Computed values

With r2SCAN+rVV10, we obtain for Hg1 O3 Pb2 (C2/c) a decomposition energy ΔEd (compound minus competing phases) of 11 meV per atom. Calculations on Sr2SnSe3 (Imm2) with r2SCAN+rVV10 yield a decomposition energy ΔEd (compound minus competing phases) of 34 meV per atom. With r2SCAN+rVV10, we obtain for CsBr2F (P4mm) a decomposition energy ΔEd (compound minus competing phases) of -6 meV per atom. With DFT (r2SCAN), we obtain for Zr2NbIn (P4/mmm) a decomposition energy ΔEd (compound minus competing phases) of 42 meV per atom and an electronic DOS g(EF) of 0.87 per eV per atom.